transition-state theory on r²SCAN+rVV10 predicts that the reaction MoCl5 → MoCl4* + Cl* at a full inhibitor layer of aniline (bound by aniline → C6H6N* + ½ H2; 4.0 per nm²), less one molecule per cell, on 0.25 ML O(hcp)/Ru(0001) in the (2×2) phase (lateral cell area 1.76 nm², under 10 Pa of gas) (remark: not checked against measurements; with estimated vibrations) has an Arrhenius activation energy of the reaction from the adsorbed state at 400 °C of 0.97 eV, a lg(A/s⁻¹) for the forward reaction of the adsorbed reactant, T = 400 °C of 13.2, a decadic logarithm of the rate coefficient in s⁻¹ for reaction out of the adsorbed state at 400 °C of 6.0, a base-10 logarithm of the reverse rate coefficient in s⁻¹ at 400 °C of 12.2 and a log10 of forward reaction events per site per second at 400 °C, disregarding the reverse reaction of 4.1.